DFT (PBEsol) run on potassium strontium thorium selenide (K₂SrThSe₄) (space group P2/m), neutral O in an interstitial position, 32 atoms per supercell, pure elements as reference finished: formation energy E_f = -1.44 eV
DFT (PBEsol) run on intermetallic Co₂CuAl₂ (space group R3̄m), neutral vacancy on the Cu sublattice, 35 atoms per supercell, pure elements as reference finished: formation energy E_f = 1.69 eV
hybrid DFT (HSE06) run on Ga₃Al₂N₂P₃ (space group I4̄m2), neutral N-on-P antisite defect (next to 4 Al), 50 atoms per supercell, pure elements as reference finished: formation energy E_f = -1.04 eV
r2SCAN+SOC run on Cd8Se5Te3 (space group P3m1), neutral Se interstitial, 48-atom cell, from the pure elements (remark: doubtful: it includes the strain energy of another functional's geometry) finished: formation energy E_f = 1.29 eV
DFT (LDA) run on intermetallic CoAl₂ (space group P4/mmm), neutral Al-on-Co antisite defect, 24-atom supercell, Al-rich conditions finished: formation energy E_f = 1.20 eV
hybrid DFT (HSE06) run on intermetallic MgSn₂ (space group R32), neutral vacancy on the Sn sublattice (next to 6 Mg and 6 Sn), 24-atom supercell, Sn-rich conditions (remark: doubtful: it includes the strain energy of another functional's geometry) finished: formation energy E_f = 0.22 eV
r2SCAN+SOC run on Cd₃Zn₃S₄Te₂ (space group Cm), neutral Te-on-Zn antisite defect (site 1 of 3), 36 atoms per supercell, pure elements as reference (remark: doubtful: it includes the strain energy of another functional's geometry) finished: formation energy E_f = 2.58 eV
MS-PBEl run on intermetallic Mg₂Ga (space group P31m), neutral Mg-on-Ga antisite defect (site 2 of 2), 54-atom supercell, Ga-rich conditions (remark: doubtful: it includes the strain energy of another functional's geometry) finished: formation energy E_f = 0.95 eV